DFT results

At the HSEsol level, orthorhombic Pd2Se3 in Cmcm, #63 shows a calculated band-gap energy of 1.01 eV.
At the PBEsol level, Bi substituting for Sn in Sc3RuCo2Sn3 in P-62m (1 in 9) shows an electronic density of states near the Fermi level (within about 0.4 eV) of 0.754 states/eV per atom, a near-E_F spin polarization of -9.95 %, a net spin magnetisation per cell of 0.934 μB and a maximum spin magnetic moment on a single atom of 0.300 μB.
At the PBEsol+DMFT level, Fe6ZnGe in P4/mmm shows a maximum dynamically screened moment of a d shell in the paramagnetic state of 1.862 μB and a largest instantaneous d-electron local moment of 2.354 μB.
At the r²SCAN level, a neutral Pd vacancy (site 1 of 3) in Fe3Pd5 in Cmmm (32-atom cell, Fe-rich) shows a defect formation enthalpy ΔH_f of 1.47 eV.
At the HSE06 level, the Si_Sb defect in orthorhombic BaInSb in Pnma, #62 (1/8 substitution) shows a calculated E_gap (HOMO-LUMO) of 0.000 eV.
At the r²SCAN level, tetragonal CoPtCuAl5 (110) in P4mm, #99 (4.0 Å thick film) shows a surface energy σ of 1.49 J m⁻².
According to LDA, rhombohedral MgLa2MoO6 in R-3, #148 has an electronic density of states near the Fermi level (within about 0.4 eV) of 0.348 states/eV per atom, a near-E_F spin polarization of 89.72 % and a maximum spin magnetic moment on a single atom of 1.686 μB.
According to r²SCAN, a neutral Hf vacancy (site 1 of 2) in Hf3ZrCo4 in R-3m (32-atom cell, from the pure elements) has a defect formation enthalpy ΔH_f of 3.34 eV.
At the HISS level, the Pb_Sn defect in thoreaulite (Ta2SnO6) (1/4 substitution) shows a calculated widest gap in the density of states around E_F of 3.561 eV and a calculated E_gap (HOMO-LUMO) of 3.561 eV.
According to BLYP, the neutral V_P defect (next to 3 Al and 1 Ga) in triclinic GaAl2N2P in P1, #1 (24-atom supercell, elemental reference states) (remark: doubtful: it includes the strain energy of another functional's geometry) has a defect formation enthalpy ΔH_f of 1.23 eV.
At the PBEsol+DMFT level, orthorhombic Fe2Sn3Pb in Fmm2, #42 shows a calculated band-gap energy of 0.00 eV.
At the r²SCAN level, orthorhombic MnFe14Zn in Cmmm, #65 (remark: doubtful: the cell may not be fully relaxed) shows a lattice constant a of 5.770 Å, a unit-cell parameter b of 8.087 Å and a c lattice constant of 8.068 Å.
According to LDA, the N_O defect (3-fold site) in monoclinic LuBiO4 in C2/c, #15 (1/16 substitution) (remark: doubtful: it includes the strain energy of another functional's geometry) has a substitution energy of 5.07 eV.
At the r²SCAN level, the (11-20) surface of BaCu2Se2 in P-3m1 (8.3 Å film) shows an electron affinity (EA) of 2.13 eV.
At the v2-sregTM level, rock-salt LaSb in Fm-3m shows an electronic density of states near the Fermi level (within about 0.4 eV) of 0.156 states/eV per atom.
According to PBEsol+SOC, the Ti_Sc defect in rhombohedral ScBiSe3 in R3m, #160 (25% Ti substitution) has a net spin magnetisation per cell of 0.901 μB, a maximum spin magnetic moment on a single atom of 0.638 μB and a largest single-atom μ_orb (magnitude) of 0.034 μB.